First-principles data

AlN2Ti (I41/amd), Sb_{i} migration, chemically ordered alloy
functional: r2SCAN
Bader charge of Sb in the lowest-energy configuration: -1.54 e
Sb magnetic moment in the lowest-energy configuration: 0 μ_B
ΔV_rel (ground state): 35.4 Å^3
shortest Sb-Al distance in the lowest-energy state: 2.34 Å
shortest Sb-Ti distance in the lowest-energy state: 2.38 Å
shortest Sb-N distance in the lowest-energy state: 2.88 Å

HfN (Fm-3m), vacancy-assisted Sb migration, substituting for Hf, as a complex with a vacant Hf site
functional: r2SCAN
Bader charge on Sb at the saddle point: -0.37 e
magnetic moment of Sb at the transition state: 0 μ_B
V_rel (saddle point): 17.4 Å^3
nearest antimony-nitrogen distance at the transition state: 2.43 Å
nearest antimony-hafnium distance at the transition state: 2.75 Å

Ge-I, Sb–Al defect pair (Sb_{Ge}–Al_{Ge}), at the measured lattice, charge 0, atom: Sb with 3 Ge at 2.61 Å and 1 Al at 2.63 Å, part of the defect
functional: r2SCAN
ground-state q_Bader(Sb): -0.38 e

Si2Ti (Fddd), vacancy-assisted Sb migration, replacing silicon, with a silicon-site vacancy as its partner, axes labelled in order of increasing length a, b, c
functional: r2SCAN
Bader charge of Sb in the lowest-energy configuration: -0.58 e
Sb magnetic moment in the lowest-energy configuration: 0 μ_B
ΔV_rel (ground state): 8.6 Å^3
shortest Sb-Ti distance in the lowest-energy state: 2.61 Å
shortest Sb-Si distance in the lowest-energy state: 2.75 Å

CHf (Fm-3m), vacancy-assisted Sb migration, substituting for C, as a complex with a vacant C site
functional: r2SCAN
Bader charge of Sb in the lowest-energy configuration: -1.15 e
Sb magnetic moment in the lowest-energy configuration: 0 μ_B
ΔV_rel (ground state): 22.3 Å^3
shortest Sb-Hf distance in the lowest-energy state: 2.55 Å
shortest Sb-C distance in the lowest-energy state: 3.28 Å